Calculated properties

GLLB-SC gives ordered Sn0.25Ge0.75O2 (space group C2/m, monoclinic) (-1% uniaxial strain along [100]) a theoretical smallest direct gap of 3.263 eV.
HSE06+D3(BJ) gives BiIn2ScTe6 (space group Cm, monoclinic) a theoretical smallest direct gap of 1.185 eV.
LDA predicts that COS (space group R3m) (+2% biaxial strain in the (10-10) plane) has a theoretical smallest direct gap of 4.417 eV.
mBEEF predicts that ScGe2SbTe5 (space group P3m1, trigonal) (-2% biaxial strain in the (0001) plane) has a theoretical smallest direct gap of 0.448 eV.
GGA-PBEsol predicts that ordered Cs0.5Rb0.5KPtTe2 (space group C2, monoclinic) (-0.5% biaxial strain in the (010) plane) has a theoretical smallest direct gap of 1.224 eV.
optPBE-vdW predicts that KCO2H (space group Cmcm, orthorhombic) (-2% biaxial strain in the (100) plane) has a theoretical smallest direct gap of 4.415 eV.
GW (G0W0 from HSE06) gives Ag2HfWO6 (space group Fm-3m, cubic) a theoretical smallest direct gap of 3.115 eV.
GW (G0W0 from r2SCAN) predicts that a freestanding sheet of ordered GeSe0.5Te0.5 has a theoretical smallest direct gap of 1.125 eV.
HSE06+D3 predicts that ScSeCl (space group Pmmn, orthorhombic) (on the lattice of ScSCl) has a theoretical smallest direct gap of 2.107 eV, a shear modulus (Hill average) of 19.84 GPa, a Young's modulus (Hill average) of 50.57 GPa and a Poisson's ratio (Hill average) of 0.274.
HSE06 predicts that NaCuSe (space group Cmme, orthorhombic) (+2% biaxial strain in the (001) plane, other dimensions held) has a theoretical smallest direct gap of 3.289 eV and a median energy of the optical transitions of 6.043 eV.
AM05 predicts that akimotoite (MgSiO3) (space group R-3) (-1.5% biaxial strain in the (11-20) plane) has a theoretical smallest direct gap of 6.512 eV. Experimentally, unstrained MgSiO3 (enstatite, Pbca) has a band gap of 8.8 eV (300 K, normal-incidence specular reflectance).
HSE06+D3(BJ) gives In2SSe2 (space group R3m, rhombohedral) a theoretical smallest direct gap of 1.207 eV.
N12 gives ordered Ti0.25Zr0.75S0.25Se1.75 (space group P3m1, trigonal) (remark: doubtful: the gap is so narrow that the bands may be crossed or inverted) a theoretical smallest direct gap of 0.182 eV.
QSGW gives GeHfO3 (space group R3m, rhombohedral) a theoretical smallest direct gap of 6.049 eV.
GW (G0W0 from r2SCAN) gives Sr2Cu2ZrSe5 (space group C2/m, monoclinic) (+3% uniaxial strain along [010], other dimensions held) a theoretical smallest direct gap of 0.835 eV.
HSE06+D3 gives C20Cl14N4 (space group P-1, triclinic) (at 3 GPa) a theoretical smallest direct gap of 2.029 eV.
r²SCAN predicts that PbCd4Se2Te3 (space group I-4m2) has a theoretical smallest direct gap of 1.198 eV.
HSE06+D3(BJ) predicts that C20H18 (space group C2) (at 4.5 GPa) has a theoretical smallest direct gap of 3.948 eV.
HISS+SOC predicts that C5H5BrIN (space group P21/m, monoclinic) has a theoretical smallest direct gap of 3.288 eV.
r2SCANh predicts that LiNbO3 (space group R-3c, rhombohedral) (on the lattice of LiUO3) has a theoretical smallest direct gap of 2.929 eV. As measured, unstrained LiNbO3 (R3c) has a smallest direct gap of 3.8 eV (single crystal, optical absorption).
HSE06+D3(BJ) predicts that CH7Al3O (space group P-1, triclinic) (on the lattice of CH7Ga3O) has a theoretical smallest direct gap of 3.065 eV.
HSE06+D3 gives SnPt2S4Se2 (space group P3m1, trigonal) (+1.5% biaxial strain in the (0001) plane, other dimensions held) a theoretical smallest direct gap of 1.622 eV, an energy relative to the unstrained cell of 6.104 meV/atom and a mean in-plane stress, positive in tension of 3.111 GPa.
HSE06+D3(BJ) predicts that W3Se3S2Te (space group Cm, monoclinic) has a theoretical smallest direct gap of 1.605 eV.
r²SCAN gives MgBi4O8 (space group P-1, triclinic) a theoretical smallest direct gap of 1.140 eV.